Compound & Symmetry & Method & Formation enthalpy [eV/atom] \\
\hline
WIr$_{2}$Cu & #139 & r2SCAN+SOC & -0.18 \\